Calculated properties

ωB97X-D3(BJ) predicts that gaseous BaI (name: barium monoiodide) (remark: the neutral has a lower form) has a Ba-I distance of 2.928 Å.